DFT results

At the GGA-PBEsol level, the band of the bend of GeH bonded to Ge and two Si (2 modes per cell) at the reacting site after the step GeH4(g) → GeH3* + H* (at the two atoms of one dimer (bare Ge and bare Ge)) on otherwise H-passivated Si(001)-(2×1) surface (cell area 2.4 nm²) (remark: not checked against measurements; the product may have lower forms; rough, from few k-points) shows an in-plane infrared intensity Ix + Iy per cell of 640 km/mol.
At the rev-vdW-DF2 level, the band of the torsion of OH bonded to Si (one mode per cell) at the reacting site before the step O-H* + Hf(NEtMe)4 → O-Hf(NEtMe)3* + HNEtMe on a-SiO₂ terminated by OH at an areal density of 4.1 nm⁻² (cell area 1.5 nm²) (remark: not checked against measurements; one small patch, and a learned potential made the glass; less sure, as it couples to atoms that were held) shows an infrared band strength per cell for out-of-plane polarisation of 18 km/mol.
At the r²SCAN+rVV10 level, the band of the bend of AsH bonded to As and two Ga (the higher in wavenumber of 2 such; 4 modes per cell) on GaAs(100)-(2×2), ending in As dimers with one H each (1.3 nm² cell) (remark: not checked against measurements) shows an infrared band strength per cell for out-of-plane polarisation of 0.2 km/mol.
At the GGA-PBEsol level, the band of the scissor of NH2 bonded to Al and Hf (one mode per cell) at the reacting site after the step N-H* + Hf(NMe2)4 → N-Hf(NMe2)3* + HNMe2 on AlN(10-10) surface with each top-layer Al capped by one NH₂ and each top-layer N by one H (cell area 0.9 nm²) (remark: not checked against measurements; the product may have lower forms) shows an infrared band strength per cell for out-of-plane polarisation of 0.8 km/mol.
According to r²SCAN+rVV10, the band of the bend of CH bonded to two C (the 4th highest in wavenumber of 9 such; 2 modes per cell) at the reacting site after the step OH* + aniline → NHPh* + H2O on hydroxylated m-HfO₂(-111) with 2.3 terminal and 2.3 bridging OH groups per nm² (cell area 1.3 nm²) (remark: not checked against measurements; the product may have lower forms) has an infrared band strength per cell for out-of-plane polarisation of 2.1 km/mol.
According to r²SCAN+rVV10, the band of the O-H stretch of hydrogen-bonded OH bonded to two Al (2 modes per cell) at the reacting site before the step O-H* + HfCl4 → O-HfCl3* + HCl on hydroxylated α-Al₂O₃(0001) (15.3 bridging OH/nm²) (cell area 1.4 nm²) (remark: not checked against measurements) has an infrared band strength per cell for out-of-plane polarisation of 0.5 km/mol.
According to rev-vdW-DF2, the band of the antisymmetric deformation of CH3 bonded to N (mixed with the antisymmetric deformation of CH3 bonded to C; scissor of CH2 bonded to C and N; the higher in wavenumber of 2 such; 4 modes per cell) at the reacting site after the step Ge-H* + Hf(NEtMe)4 → Ge-Hf(NEtMe)3* + HNEtMe on dimerized Ge(100) slab (2×1 reconstruction, one terminal H per dimer atom) (cell area 1.3 nm²) (remark: not checked against measurements; the product may have lower forms) has an infrared band strength per cell for out-of-plane polarisation of 3.8 km/mol.
According to rev-vdW-DF2, the band of the antisymmetric N-H stretch of NH2 bonded to Si (one mode per cell) at the reacting site before the step N-HfCl3* + NH3 → N-HfCl2(NH2)* + HCl (earlier: HfCl4 binds at N-H and loses Cl as HCl) on β-Si₃N₄(0001) covered with NH₂ (6.0 nm⁻²) and NH (6.0 nm⁻²) (cell area 1.5 nm²) (remark: not checked against measurements) has an infrared band strength per cell for out-of-plane polarisation of 1.3 km/mol.
At the r²SCAN+rVV10 level, the band of the torsion of OH bonded to Ga (the higher in wavenumber of 2 such; 2 modes per cell) on hydroxylated β-Ga₂O₃(010) bearing 5.8 terminal OH and 5.8 μ-OH per nm² (cell area 1.4 nm²) (remark: not checked against measurements; noisy force constants) shows an infrared band strength per cell for out-of-plane polarisation of 24 km/mol.
At the rev-vdW-DF2 level, the band of the Ru-C stretch of CH bonded to two C and Ru (mixed with the Ru-N stretch of NH bonded to C and Ru; the lower in wavenumber of 2 such; one mode per cell) at the reacting site after the step aniline → NHPh* + H* (aniline dissociates at a bond to H) on pristine Ru(0001) (cell area 1.0 nm²) (remark: not checked against measurements; the product may have lower forms) shows an infrared band strength per cell for out-of-plane polarisation of 2.5 km/mol.